Simulation summary

Ti2CN (I41/amd), F at a vacancy trap on the C sublattice, F-Ti coordination number 6, one N leaves its site to form the antisite N_C | r2SCAN+rVV10 on rescaled r2SCAN geometries (remark: not checked against measurements; the lowest interstitial has a host atom off its site, which may take a high barrier to reach; in the undisturbed crystal it would dissolve less, bind to vacancies much more strongly and perhaps move faster; the lone vacancy reconstructs, with one N atom moved from its own site to a site of C) | ZPE-uncorrected E_bind(F_i–vacancy) with attraction taken as positive 5.19 eV | E_b(F–vacancy) for interstitial F (positive = bound, incl. r²SCAN ZPE) 5.20 eV
niobium subnitride (P-31m), F at a vacancy trap on the N sublattice, energetically most favorable N site, F adjacent to 6 Nb | DFT-r2SCAN (remark: not checked against measurements) | ZPE-uncorrected E_bind(F_i–vacancy) with attraction taken as positive 0.97 eV | ZPE-corrected binding energy of interstitial fluorine to the vacancy (positive for attraction) 1.01 eV